formula, space group, case, functional, result, observed
As4TeO13, No. 74, -, r2SCAN, ρ_calc 3.41 g/cm³; decomposition energy ΔEd (compound minus competing phases) 98 meV atom⁻¹; E_coh 3.83 eV per atom, -
ZnGaTe2I, Cm, -, r2SCAN+rVV10, ρ_calc 5.36 g/cm³; E_coh 2.73 eV per atom, -
Ga6B, No. 1, -, r2SCAN, ρ_calc 5.77 g/cm³; decomposition energy ΔEd (compound minus competing phases) 85 meV atom⁻¹; E_coh 3.23 eV per atom; electronic density of states at the Fermi level N(EF) 0.16 per eV per atom, -
Bi2PoTe2, No. 166, -, rev-vdW-DF2, ρ_calc 8.24 g/cm³; decomposition energy ΔEd (compound minus competing phases) 16 meV atom⁻¹; electronic density of states at the Fermi level N(EF) 0.00 per eV per atom, -
TiW, Fd-3m, -, BEEF-vdW, ρ_calc 11.86 g/cm³; decomposition energy ΔEd (compound minus competing phases) 32 meV atom⁻¹; electronic density of states at the Fermi level N(EF) 1.58 per eV per atom, -
Cm6NiSbAs, No. 174, -, r2SCAN, ρ_calc 11.91 g/cm³; decomposition energy ΔEd (compound minus competing phases) 33 meV atom⁻¹; E_coh 4.34 eV per atom; electronic density of states at the Fermi level N(EF) 0.61 per eV per atom, -
ZrCoPd2, Cm, -, r2SCAN, ρ_calc 9.91 g/cm³; decomposition energy ΔEd (compound minus competing phases) 81 meV atom⁻¹; E_coh 5.21 eV per atom; electronic density of states at the Fermi level N(EF) 0.34 per eV per atom, -
ordered K0.5Li0.5O, No. 67, -, r2SCAN, ρ_calc 2.60 g/cm³; E_coh 3.37 eV per atom, -
Fe5OsAl2, Immm, -, r2SCAN, ρ_calc 8.73 g/cm³; decomposition energy ΔEd (compound minus competing phases) 69 meV atom⁻¹; E_coh 5.00 eV per atom; electronic density of states at the Fermi level N(EF) 0.46 per eV per atom, -
CaAuBi, No. 194, -, r2SCAN+rVV10, ρ_calc 9.24 g/cm³; decomposition energy ΔEd (compound minus competing phases) 89 meV atom⁻¹; E_coh 3.56 eV per atom; electronic density of states at the Fermi level N(EF) 0.06 per eV per atom, -
FeGeTe3, No. 11, -, r2SCAN+rVV10, ρ_calc 6.59 g/cm³; decomposition energy ΔEd (compound minus competing phases) 71 meV atom⁻¹; E_coh 3.32 eV per atom; electronic density of states at the Fermi level N(EF) 0.53 per eV per atom, -
Mn2Au2O5, C2/m, -, r2SCAN+U, ρ_calc 7.93 g/cm³; decomposition energy ΔEd (compound minus competing phases) 76 meV atom⁻¹; electronic density of states at the Fermi level N(EF) 0.14 per eV per atom, -
Nb4Fe5Ge3, No. 38, -, r2SCAN, ρ_calc 8.51 g/cm³; E_coh 5.31 eV per atom; electronic density of states at the Fermi level N(EF) 0.691 per eV per atom, -
Ba2GeSiP4, C2/c, -, r2SCAN, ρ_calc 4.07 g/cm³; decomposition energy ΔEd (compound minus competing phases) 24 meV atom⁻¹; E_coh 4.09 eV per atom, -
chalcopyrite CuGaSe2, -, -, r2SCAN+rVV10, ρ_calc 5.62 g/cm³; decomposition energy ΔEd (compound minus competing phases) -39 meV atom⁻¹; E_coh 3.70 eV per atom, "density = 5.56 g/cm³ (chalcopyrite), cohesive energy = 3.456 eV per atom (heat of atomization)"
Al6B, No. 148, -, r2SCAN, ρ_calc 2.79 g/cm³; decomposition energy ΔEd (compound minus competing phases) 179 meV atom⁻¹; E_coh 3.80 eV per atom; electronic density of states at the Fermi level N(EF) 0.33 per eV per atom, -
A15 Nb3Ge, -, -, r2SCAN, ρ_calc 8.56 g/cm³; decomposition energy ΔEd (compound minus competing phases) 50 meV atom⁻¹; E_coh 6.13 eV per atom; electronic density of states at the Fermi level N(EF) 1.34 per eV per atom, "density = 8.47 g/cm³ (β-W type, X-ray density)"
NiSi2S5, No. 63, non-spin-polarized, r2SCAN+rVV10, ρ_calc 2.34 g/cm³; E_coh 4.38 eV per atom, -
YScTiO5, No. 55, -, r2SCAN, ρ_calc 4.56 g/cm³; E_coh 7.05 eV per atom, -
AuInHfO5, No. 15, -, r2SCAN, ρ_calc 8.42 g/cm³; decomposition energy ΔEd (compound minus competing phases) 53 meV atom⁻¹; E_coh 5.31 eV per atom, -
Ni3TiO5, No. 11, -, r2SCAN+U, ρ_calc 5.45 g/cm³, -
Nb2Be17, No. 140, -, r2SCAN, ρ_calc 3.08 g/cm³; E_coh 4.05 eV per atom; electronic density of states at the Fermi level N(EF) 0.115 per eV per atom, Nb2Be17 (R-3m): density = 3.2 g/cm³
Zn2Ga2O5, Pmc21, -, r2SCAN, ρ_calc 5.98 g/cm³; decomposition energy ΔEd (compound minus competing phases) 50 meV atom⁻¹; E_coh 4.41 eV per atom, -
Ti2CuSn, Cmmm, -, r2SCAN, ρ_calc 6.89 g/cm³; decomposition energy ΔEd (compound minus competing phases) 149 meV atom⁻¹; E_coh 4.30 eV per atom; electronic density of states at the Fermi level N(EF) 0.73 per eV per atom, -
BaAu2SiS4, No. 23, -, r2SCAN, ρ_calc 5.77 g/cm³; decomposition energy ΔEd (compound minus competing phases) 26 meV atom⁻¹; E_coh 4.17 eV per atom, -
BaSr2MoSe6, No. 140, -, r2SCAN, ρ_calc 4.97 g/cm³; decomposition energy ΔEd (compound minus competing phases) 249 meV atom⁻¹; E_coh 4.06 eV per atom, -
InMoO3, No. 14, -, r2SCAN, ρ_calc 6.28 g/cm³; decomposition energy ΔEd (compound minus competing phases) 49 meV atom⁻¹; E_coh 5.15 eV per atom; electronic density of states at the Fermi level N(EF) 0.10 per eV per atom, -
MgTiNi2, Fm-3m, -, r2SCAN, ρ_calc 5.91 g/cm³; decomposition energy ΔEd (compound minus competing phases) 78 meV atom⁻¹; E_coh 4.19 eV per atom; electronic density of states at the Fermi level N(EF) 0.74 per eV per atom, -
BaB4O7, No. 31, -, r2SCAN, ρ_calc 4.56 g/cm³; decomposition energy ΔEd (compound minus competing phases) -12 meV atom⁻¹; E_coh 6.70 eV per atom, "BaB4O7 (monoclinic, P21/c): density = 3.57 g/cm³ (single crystal)"
Zn3AlAs3, No. 8, non-spin-polarized, r2SCAN+rVV10, ρ_calc 5.14 g/cm³; E_coh 2.85 eV per atom, -
Mg5B4, No. 71, -, r2SCAN, ρ_calc 2.27 g/cm³; decomposition energy ΔEd (compound minus competing phases) 139 meV atom⁻¹; E_coh 3.68 eV per atom; electronic density of states at the Fermi level N(EF) 0.22 per eV per atom, -
ordered In0.2Al0.8As, No. 5, -, r2SCAN+rVV10, ρ_calc 4.19 g/cm³; decomposition energy ΔEd (compound minus competing phases) 3 meV atom⁻¹; E_coh 3.85 eV per atom, -